At the r2SCAN level, hexagonal CsMgBr₃ (P6₃/mmc, no. 194) shows an energy of formation of -2.01 eV/atom.
At the r2SCAN+SOC level, the (100) facet of tetragonal HfZn₈ (I4/mmm, no. 139) (8.3 Å thick film) shows a calculated band gap of 0.00 eV.
According to r2SCAN, TiNbZnSn (Pmmm) has a lattice constant a of 3.966 Å, a lattice constant b of 4.056 Å and a lattice constant c of 4.304 Å.
At the EAM (force field) level, the (110) facet of tetragonal AuAg₄ (I4/m, no. 87) (13.6 Å thick film) shows a surface energy of 1.07 J/m2.
At the PBEsol level, a neutral C monovacancy in trigonal Ti₂C (P-3m1, no. 164) (27-atom supercell) shows a density of states within about 0.4 eV of the Fermi level of 0.923 states/eV per atom.
According to r2SCAN+D3(BJ), the neutral Cl self-interstitial in orthorhombic W₆PCl₁₇ (Imm2, no. 44) (24-atom supercell) has a net spin moment of the cell of 1 μB and a largest spin moment on one atom of 0.778 μB.
According to MACE-MPA-0 (machine-learned potential), a neutral Hf monovacancy (12-fold site) in hexagonal Hf₆GaBi₂ (P-62m, no. 189) (27-atom supercell, elemental reference states) has a defect formation energy of 1.55 eV.
At the r2SCAN level, the (010) facet of monoclinic Ge₆TeSe₅ (Cm, no. 8) (5.9 Å thick film) shows an ionization energy of 5.32 eV.